We ran TASK on r2SCAN+rVV10 geometries on the ZrN/o-ZrO₂/ZrN stack in short circuit ((001)-oriented Pca2_1 film, Zr-terminated (111) electrodes) (tFE = 8 cation layers, B1-ZrN strained to the FE lattice, abrupt monodomain model, P vs. cubic fluorite) (remark: not checked against measurements; the electrode is strained by up to 6.2%; a band edge is near the Fermi level in r2SCAN+rVV10, so carriers may spill into the film) and found that its out-of-plane electric field in the film (negative if it opposes the polarization) is -3.5 MV/cm. When a shorted capacitor of polar (Pca21) Hf0.5Zr0.5O2 (001) between W(110) electrodes (8 cation planes thick, ordered alloy, bcc W strained to fit the film, abrupt single-domain model, polarization counted from cubic fluorite, with 1/2 F added for each outermost cation at its top interface, polarized away from the top interface) is calculated with RPBE on r2SCAN+rVV10 geometries (remark: not checked against measurements), the out-of-plane electric field in the film (negative if it opposes the polarization) is 2.4 MV/cm. When a short-circuited TiC(111)/AlN(0001)/TiC(111) capacitor with a wurtzite film and C-terminated electrodes (MFM stack with abrupt interfaces, single-domain FE of 8 cation layers, rock-salt-phase TiC strained to the FE lattice) is calculated with PBEsol in Quantum ESPRESSO on r2SCAN+rVV10 geometries (remark: not checked against measurements), the out-of-plane electric field in the film (negative if it opposes the polarization) is 13.9 MV/cm. We ran LDA on r2SCAN+rVV10 geometries on a w-AlN(0001) parallel-plate capacitor (NiAl(110) plates, shorted, V = 0) (film thickness 8 cation planes, CsCl-structured NiAl strained in-plane to match the film, atomically sharp interfaces, single-domain state) (remark: not checked against measurements; the electrode is strained by up to 6.0%) and found that its out-of-plane electric field in the film (negative if it opposes the polarization) is 2.2 MV/cm. When the short-circuited Re(0001)/Pca2_1-ZrO₂(001)/Re(0001) heterostructure (thickness 8 cation layers, hcp-Re strained to the film's in-plane lattice, single domain, abrupt interfaces, cubic fluorite as the polarization reference) is calculated with TASK on r2SCAN+rVV10 geometries (remark: not checked against measurements; the electrode is strained by up to 6.0%), the out-of-plane electric field in the film (negative if it opposes the polarization) is 3.9 MV/cm. When an MFM capacitor at 0 V (ferroelectric: Pca21 Hf₀.₅Zr₀.₅O₂ (111), both electrodes: Ni (111)) (film thickness 6 cation planes, chemically ordered alloy, face-centered cubic nickel strained in-plane to match the film, atomically sharp interfaces, single-domain state, P measured from cubic fluorite) is calculated with r2SCAN+rVV10 (remark: not checked against measurements), the out-of-plane electric field in the film (negative if it opposes the polarization) is 0.7 MV/cm. When a T-phase (P4mm) PbZr₀.₅Ti₀.₅O₃ (001) layer between two grounded Al (001) contacts (17 cation planes thick, ending in PbO, ordered alloy, fcc Al strained to fit the film, abrupt single-domain model) is calculated with LDA on r2SCAN+rVV10 geometries (remark: not checked against measurements; an electrode reconstructed; a band edge may be pinned at the Fermi level), the out-of-plane electric field in the film (negative if it opposes the polarization) is -1.8 MV/cm. We ran r2SCAN+rVV10 on an MFM capacitor at 0 V (ferroelectric: Pca21 Hf₀.₅Zr₀.₅O₂ (111), both electrodes: Cu (111)) (film thickness 6 cation planes, chemically ordered alloy, face-centered cubic copper strained in-plane to match the film, atomically sharp interfaces, single-domain state, P measured from cubic fluorite) (remark: not checked against measurements; the electrode is strained by up to 5.7%) and found that its out-of-plane electric field in the film (negative if it opposes the polarization) is -0.8 MV/cm.